{"compound": "LaLuB4C4", "space_group": "P4/m", "method": "PET-OMat-S (machine-learned potential)", "formation energy [eV/atom]": -0.46}
{"compound": "cubic Fe2Al3Si", "space_group": "Fd-3m, #227", "system": "Au_Fe, substitution level 1/8", "method": "SCAN", "remark": "doubtful: it includes the strain energy of another functional's geometry", "substitution energy [eV]": 0.20}
{"compound": "Ag3AsS4", "space_group": "Pmn21", "system": "(100) surface, 15.5 Å film", "method": "DFT (r2SCAN)", "ionization energy [eV]": 5.93}
{"compound": "trigonal YScSb2", "space_group": "P-3m1, #164", "method": "HSEsol", "density of states within about 0.2 eV of the Fermi level [states/eV per atom]": 0.127}
{"compound": "monoclinic TlHCl2", "space_group": "P21/m, #11", "system": "2D sheet, layer count 1", "method": "rVV10", "cleavage energy [J/m2]": 0.20}
{"compound": "MnCo5Ni2", "space_group": "P4/mmm", "method": "PBEsol+DMFT", "largest lasting moment of a d shell in the paramagnet [μB]": 3.354, "largest instantaneous moment of a d shell [μB]": 3.565}
{"compound": "tetragonal Ir3Ge", "space_group": "I4/mcm, #140", "system": "V_Ir^× (13-fold site), 32-atom simulation cell", "method": "DFT (r2SCAN)", "density of states within about 0.4 eV of the Fermi level [states/eV per atom]": 0.652}
{"compound": "tetragonal Li4Ba4BiSb3", "space_group": "I4mm, #107", "method": "SevenNet-0 (machine-learned potential)", "transverse speed of sound in a polycrystal [km/s]": 1.750, "elastic Debye temperature [K]": 184.3}